Computed values

r²SCAN ΔSCF predicts that a Hf atom (bonded to 7 O at 2.02 to 2.32 Å; bonded to the added O; 3.0 Å into the monoclinic HfO2(001) from the electrode's outer plane) at interstitial O (1.9 Å into the monoclinic HfO2(001) from the electrode's outer plane) in a stack of m-HfO<sub>2</sub>(001) between two Ti<sub>3</sub>AlC(001) contacts (remark: atoms' shifts narrowly missed their lab check; one small model of the interface; the stack's own moments are left out; without the defect, a final state screened by an electron from the metal, up to 1 eV under the poorly screened one; a final state screened by an electron from the metal, up to 1 eV under the poorly screened one; the frozen core made Hf's shifts 21% too large in test molecules) has a Hf 4f binding energy shift with respect to the same atom without the defect of 0.18 eV. PBEsol ΔSCF on r²SCAN geometries gives a H–Nb defect pair (H<sub>i</sub>–Nb<sub>Hf</sub>) in m-HfO<sub>2</sub> (charge 0, atom: Hf with 7 O at 2.03 to 2.26 Å, 3.5 Å from the defect) (remark: such values missed their lab check, which had only other elements; the frozen core may make Hf's shifts 10 to 20% too large) a Hf 4f binding energy shift with respect to the pristine bulk of -0.15 eV. r²SCAN ΔSCF on HSE06 geometries predicts that a Hf atom (bonded to 1 H at 1.99 Å and 7 O at 2.07 to 2.39 Å; bonded to the added H; 4.2 Å into the monoclinic HfO2 from the interface) at interstitial H (charge -1; 4.5 Å into the monoclinic HfO2 from the interface) in a stack of monoclinic HfO2(001) on amorphous SiO2 (remark: atoms' shifts narrowly missed their lab check; one small model of the interface; the frozen core made Hf's shifts 21% too large in test molecules) has an E<sub>B</sub>(Hf 4f) − mean E<sub>B</sub>(Hf 4f, interior of defect-free monoclinic HfO<sub>2</sub>) of -0.47 eV. r²SCAN ΔSCF on HSE06 geometries gives a Hf atom (bonded to 7 O at 1.93 to 2.40 Å; bonded to the added O; 3.9 Å into the amorphous HfO2 from the interface) at interstitial O (charge +1; spin moment 1 μB; 4.2 Å into the amorphous HfO2 from the interface) in a stack of amorphous HfO2 on amorphous InGaZnO4 (remark: atoms' shifts narrowly missed their lab check; one small model of the interface; the mean of any spin-split line; includes a wider rearrangement of the stack; atoms move off their sites; the frozen core made Hf's shifts 21% too large in test molecules) a ΔE<sub>B</sub>(Hf 4f) referenced to the average line position inside the a-HfO<sub>2</sub> layer without the defect of -0.01 eV. r²SCAN ΔSCF predicts that a Hf–B defect pair (Hf<sub>Al</sub>–B<sub>Al</sub>) in w-AlN (charge +1, atom: Hf with 5 N at 2.02 to 2.87 Å, part of the defect) (remark: such values missed their lab check, which had only other elements; the frozen core may make Hf's shifts 10 to 20% too large) has a Hf 4f core-level binding energy shift relative to substitutional Hf on the Al site in charge state +1 of -0.02 eV, an initial-state Hf 4f binding-energy shift with respect to the Hf_Al defect with charge +1 of 0.00 eV and a final-state component of the Hf 4f CLS (vs. Hf_Al with q = +1) of -0.02 eV. LAK ΔSCF on r²SCAN geometries gives a Hf atom (bonded to 5 O at 2.08 to 2.18 Å and 1 W at 3.15 Å; 4.3 Å from the defect's centre; 3.0 Å into the monoclinic HfO2(010) from the electrode's outer plane) at N on O's site (1.5 Å outside the electrode's outer plane) in a stack of monoclinic HfO2(010) between W(110) electrodes (remark: atoms' shifts narrowly missed their lab check; one small model of the interface; atoms move off their sites; without the defect, a final state screened by an electron from the metal, up to 1 eV under the poorly screened one; a final state screened by an electron from the metal, up to 1 eV under the poorly screened one; the frozen core made Hf's shifts 21% too large in test molecules) a Hf 4f binding energy shift with respect to the same atom without the defect of -0.20 eV. r²SCAN ΔSCF predicts that a La–C defect pair (La<sub>Zr</sub>–C<sub>O</sub>) in ordered Hf<sub>0.5</sub>Zr<sub>0.5</sub>O<sub>2</sub> [Pc, no. 7] (polar orthorhombic phase, Hf and Zr in alternate (001) planes, charge +1, on the O site with 2 Hf at 2.13 to 2.25 Å and 2 Zr at 2.13 to 2.26 Å, atom: Hf with 6 O at 2.04 to 2.18 Å and 1 C at 2.38 Å, 2.4 Å from the defect) (remark: such values missed their lab check, which had only other elements; the frozen core may make Hf's shifts 10 to 20% too large) has a Hf 4f binding energy shift with respect to the pristine bulk of -0.35 eV, an initial-state component of the hafnium 4f XPS chemical shift, referenced to the defect-free host of -0.16 eV and a ΔE<sub>B</sub>(Hf 4f) due to final-state effects (vs. the pristine host) of -0.19 eV. r²SCAN ΔSCF on HSE06 geometries predicts that a Hf atom (bonded to 6 O at 2.02 to 2.16 Å; 2.3 Å from the defect's centre; 6.5 Å into the orthorhombic Hf0.5Zr0.5O2 from the interface) at an O vacancy (charge +2; 5.9 Å into the orthorhombic Hf0.5Zr0.5O2 from the interface) in a stack of amorphous SiO<sub>2</sub> with an orthorhombic Hf<sub>0.5</sub>Zr<sub>0.5</sub>O<sub>2</sub>(100) overlayer (remark: atoms' shifts narrowly missed their lab check; one small model of the interface; the alloy is an ordered stand-in; the frozen core made Hf's shifts 21% too large in test molecules) has a Hf 4f core-level shift from the average line within undefected orthorhombic-phase Hf<sub>0.5</sub>Zr<sub>0.5</sub>O<sub>2</sub> of 0.32 eV. HSE06 ΔSCF on r²SCAN geometries gives an O–Hf defect pair (O<sub>i</sub>–Hf<sub>Al</sub>) in alpha-Al<sub>2</sub>O<sub>3</sub> [R-3c, no. 167] (charge +1, atom: Hf with 7 O at 1.99 to 2.25 Å, part of the defect) (remark: such values missed their lab check, which had only other elements; the frozen core may make Hf's shifts 10 to 20% too large) a Hf 4f core-level binding energy shift relative to substitutional Hf on the Al site in charge state +1 of -0.14 eV. HSE06 ΔSCF on HSE06+D3(BJ) geometries gives a Hf atom (bonded to 5 O at 2.07 to 2.17 Å and 1 Hf at 3.42 Å; 1.9 Å from the defect's centre; 5.0 Å into the amorphous HfO2 from the interface) at an O vacancy (charge 0; 3.2 Å into the amorphous HfO2 from the interface) in a stack of amorphous HfO<sub>2</sub> on single-layer WS<sub>2</sub> (remark: atoms' shifts narrowly missed their lab check; one small model of the interface; the frozen core made Hf's shifts 21% too large in test molecules) a Hf 4f binding energy shift with respect to the same atom without the defect of -0.49 eV. HSE06 ΔSCF on r²SCAN geometries gives an O–Hf defect pair (O<sub>i</sub>–Hf<sub>Y</sub>) in C-type Y<sub>2</sub>O<sub>3</sub> (charge +1, on the Y site with 6 O at 2.25 to 2.33 Å, atom: Hf with 7 O at 2.10 to 2.19 Å, part of the defect) (remark: such values missed their lab check, which had only other elements; the frozen core may make Hf's shifts 10 to 20% too large) a Hf 4f core-level binding energy shift relative to substitutional Hf on the Y site in charge state +1 of -0.10 eV.